{"compound": "Ru(0001), with a quarter layer of O in hcp hollows (2×2)", "system": "surface Ru atom (bonded to H and 9 Ru, and to C of the adsorbate; 1.2 Å below the adsorbate-free surface's top heavy atom) beside the adsorbed product of the step Ru(EtCp)2 → C14H17Ru* + H* (Ru(EtCp)2 dissociates at a C-H bond of an ethyl's CH3), coverage 0.99 per nm²", "method": "r2SCAN on r2SCAN+rVV10 geometries", "remark": "the product may have lower forms", "net Bader charge of the ruthenium atom in the ground state [e]": 0.04, "Bader atomic charge q(Ru) in the core-hole final state, hole charge counted [e]": -0.24}